Simulation summary

r2SCAN run on BeSeO3·H2O (space group P2_12_12_1, No. 19) finished: percent change in lattice parameter a per 1% change in volume = 0.70, percentage b-axis strain at 1% volumetric strain = 0.26, percentage lattice strain Δc/c at 1% volume dilatation = 0.04
r2SCAN run on ZnInGaSeS3 (space group P1) finished: percent change in lattice parameter a per 1% change in volume = 0.38, percentage b-axis strain at 1% volumetric strain = 0.37, percentage lattice strain Δc/c at 1% volume dilatation = 0.26